crystal  case  method  remark  result
amorphous InGaZnO$_{4}$  In atom (bonded to 4 O at 2.06 to 2.19 Å), undefected host, quenched structure no. 6  HSE06 on r2SCAN geometries  such values missed their lab check, which had only other elements; a learned potential made the glass; the sign means little, as η is near 1  ¹¹⁵In NQCC (C_Q) -301 MHz
SiHMe3 adsorbed on α-cristobalite SiO2(101) with 4.9 single silanols per nm²  non-dissociative adsorption, θ = 0.61 nm⁻²  RPBE-D3//r2SCAN+rVV10  the same calculation in r2SCAN+rVV10 missed its lab check  adsorption energy, negative when adsorption is favourable -0.39 eV